orthorhombic TlCo2Te2 (space group Cmmm), (111) slab / DFT-r2SCAN / surface energy per unit area: 0.3 J m⁻²